| crystal | space group | system | functional | remark | result |
|---|---|---|---|---|---|
| Si$_{3}$CGe$_{2}$ | P3m1 | +1% biaxial strain in the (0001) plane | optB88-vdW | doubtful | density of electronic states g(E) within roughly 0.2 eV on either side of the Fermi level 0.102 states/eV per atom |
| TiPtSe2Te2 | P-3m1 | - | WC | - | density of electronic states g(E) within roughly 0.2 eV on either side of the Fermi level 0.586 states/eV per atom; near-E$_{F}$ spin polarization 43.19 %; largest atomic spin magnetic moment 0.259 Bohr magnetons |
| ordered Hf$_{0.25}$Ti$_{0.75}$Si | Pmmm | +2% uniaxial strain along [010] | DFT-PBE | - | density of electronic states g(E) within roughly 0.2 eV on either side of the Fermi level 0.569 states/eV per atom |
| NiSi | Pmmn | -3% uniaxial strain along [001] | DFT-PBEsol | - | density of electronic states g(E) within roughly 0.2 eV on either side of the Fermi level 0.268 states/eV per atom; ⟨v$_{F}$⟩ 5.893 10⁵ m/s; elastic strain energy 13.18 meV/atom; uniaxial stress σ (positive in tension) -12.96 GPa |
| Ag$_{2}$LiAs | Fm$\bar{3}$m | - | DFT (LDA) | - | density of electronic states g(E) within roughly 0.2 eV on either side of the Fermi level 0.140 states/eV per atom |
| TaSnTiSe$_{6}$ | - | isolated sheet, on the lattice of TiSnTaS6 | DFT (LDA) | - | density of electronic states g(E) within roughly 0.2 eV on either side of the Fermi level 0.274 states/eV per atom |
| TiN | P6$_{3}$/mmc | - | DFT (LDA) | - | density of electronic states g(E) within roughly 0.2 eV on either side of the Fermi level 0.353 states/eV per atom |
| TiHfN | Cmmm | - | optB88-vdW | - | density of electronic states g(E) within roughly 0.2 eV on either side of the Fermi level 0.480 states/eV per atom |
| SnCuO$_{2}$ | P4mm | -3.6% biaxial strain in the (001) plane | rev-vdW-DF2 | - | density of electronic states g(E) within roughly 0.2 eV on either side of the Fermi level 0.243 states/eV per atom; ⟨v$_{F}$⟩ 5.104 10⁵ m/s; elastic strain energy 28.88 meV/atom; ⟨σ$_{∥}$⟩ (tension positive) -8.478 GPa |
| FeMgO$_{2}$ | R$\bar{3}$m | -0.8% biaxial strain in the (0001) plane | DFT-PBEsol | - | density of electronic states g(E) within roughly 0.2 eV on either side of the Fermi level 0.385 states/eV per atom; ⟨v$_{F}$⟩ 2.071 10⁵ m/s; near-E$_{F}$ spin polarization -100 %; largest atomic spin magnetic moment 3.485 Bohr magnetons; elastic strain energy 1.363 meV/atom; ⟨σ$_{∥}$⟩ (tension positive) -2.541 GPa |
| MoZrSi$_{2}$ | R$\bar{3}$m | - | PBE+SOC | - | density of electronic states g(E) within roughly 0.2 eV on either side of the Fermi level 0.659 states/eV per atom; ⟨v$_{F}$⟩ 3.212 10⁵ m/s |
| CdTe | P6$_{3}$/mmc | - | DFT-PBEsol | - | density of electronic states g(E) within roughly 0.2 eV on either side of the Fermi level 0.219 states/eV per atom; ⟨v$_{F}$⟩ 4.812 10⁵ m/s |
| CuAlAsI | - | sheet | DFT-PBE | - | density of electronic states g(E) within roughly 0.2 eV on either side of the Fermi level 0.534 states/eV per atom |
| LuYOsMg | F-43m | -0.8% uniaxial strain along [110] | DFT-PBEsol | - | density of electronic states g(E) within roughly 0.2 eV on either side of the Fermi level 0.592 states/eV per atom; ⟨v$_{F}$⟩ 4.606 10⁵ m/s; elastic strain energy 0.317 meV/atom; uniaxial stress σ (positive in tension) -0.630 GPa |
| ordered In$_{0.5}$Ga$_{0.5}$Se$_{0.25}$Te$_{0.75}$ | Pmm2 | at 4.5 GPa | DFT-PBEsol | - | density of electronic states g(E) within roughly 0.2 eV on either side of the Fermi level 0.376 states/eV per atom |
| CuAsF$_{4}$ | Cmmm | at 8 GPa | DFT-PBE | doubtful | density of electronic states g(E) within roughly 0.2 eV on either side of the Fermi level 0.447 states/eV per atom |
| In$_{2}$AuSb$_{2}$ | P$\bar{1}$ | - | r2SCAN+D3(BJ) | - | density of electronic states g(E) within roughly 0.2 eV on either side of the Fermi level 0.344 states/eV per atom |
| PtRh$_{3}$ | Imm2 | - | revTPSS | - | density of electronic states g(E) within roughly 0.2 eV on either side of the Fermi level 1.841 states/eV per atom; ⟨v$_{F}$⟩ 3.107 10⁵ m/s |
| PbGe2C | P3m1 | at 2 GPa | DFT (r2SCAN) | - | density of electronic states g(E) within roughly 0.2 eV on either side of the Fermi level 0.449 states/eV per atom |
| Ni$_{2}$PtIrSi$_{4}$ | Pm | +2.4% biaxial strain in the (100) plane, other dimensions held | RPBE | - | density of electronic states g(E) within roughly 0.2 eV on either side of the Fermi level 0.330 states/eV per atom |
| ordered Sr$_{0.5}$Ca$_{0.5}$RuO$_{3}$ | Imm2 | +1.5% uniaxial strain along [100] | DFT-PBEsol | - | density of electronic states g(E) within roughly 0.2 eV on either side of the Fermi level 0.541 states/eV per atom; near-E$_{F}$ spin polarization -21.97 %; largest atomic spin magnetic moment 0.953 Bohr magnetons; elastic strain energy 1.476 meV/atom; uniaxial stress σ (positive in tension) 2.771 GPa |
| BiAg | P4/mmm | - | DFT-PBEsol | - | density of electronic states g(E) within roughly 0.2 eV on either side of the Fermi level 0.385 states/eV per atom; ⟨v$_{F}$⟩ 11.62 10⁵ m/s; intraband plasma frequency ω$_{p}$ (isotropic average) 7.910 eV; ħω_p,ab 8.278 eV; Drude ħω_p (c-axis component) 7.118 eV; direction-averaged ρλ 9.779 10⁻¹⁶ Ω m² |
| MoGe | P213 | on the lattice of RuGe | TPSS | - | density of electronic states g(E) within roughly 0.2 eV on either side of the Fermi level 0.691 states/eV per atom |
| WNbS$_{2}$Se$_{2}$ | - | isolated sheet, +1% uniaxial strain along a shortest lattice vector | DFT (LDA) | - | density of electronic states g(E) within roughly 0.2 eV on either side of the Fermi level 0.521 states/eV per atom |
| TlNd$_{3}$ | Pm$\bar{3}$m | - | DFT (r2SCAN) | - | density of electronic states g(E) within roughly 0.2 eV on either side of the Fermi level 2.019 states/eV per atom; ⟨v$_{F}$⟩ 1.425 10⁵ m/s; near-E$_{F}$ spin polarization 68.34 %; largest atomic spin magnetic moment 3.649 Bohr magnetons |
| Pt$_{3}$IrSi$_{4}$ | Pm | +2.4% biaxial strain in the (010) plane, other dimensions held | DFT (LDA) | - | density of electronic states g(E) within roughly 0.2 eV on either side of the Fermi level 0.264 states/eV per atom |
| In$_{2}$CaLi | F$\bar{4}$3m | - | RPBE | - | density of electronic states g(E) within roughly 0.2 eV on either side of the Fermi level 0.580 states/eV per atom; ⟨v$_{F}$⟩ 6.019 10⁵ m/s |
| IrSi | Pmmn | at 8 GPa | DFT-PBE | - | density of electronic states g(E) within roughly 0.2 eV on either side of the Fermi level 0.447 states/eV per atom; ⟨v$_{F}$⟩ 5.155 10⁵ m/s |
| bcc W | - | -2% biaxial strain in the (001) plane | SCAN | - | density of electronic states g(E) within roughly 0.2 eV on either side of the Fermi level 0.420 states/eV per atom; ⟨v$_{F}$⟩ 8.963 10⁵ m/s |
| ordered CdSe$_{0.5}$Te$_{0.5}$ | R$\bar{3}$m | - | DFT (LDA) | - | density of electronic states g(E) within roughly 0.2 eV on either side of the Fermi level 0.338 states/eV per atom; ⟨v$_{F}$⟩ 4.832 10⁵ m/s |
| InTiBi$_{2}$O$_{6}$ | Amm2 | - | DFT-PBEsol | - | density of electronic states g(E) within roughly 0.2 eV on either side of the Fermi level 0.333 states/eV per atom |
| Sn$_{2}$In$_{2}$Cu | C2/c | +1% biaxial strain in the (100) plane | DFT-PBE | - | density of electronic states g(E) within roughly 0.2 eV on either side of the Fermi level 0.418 states/eV per atom |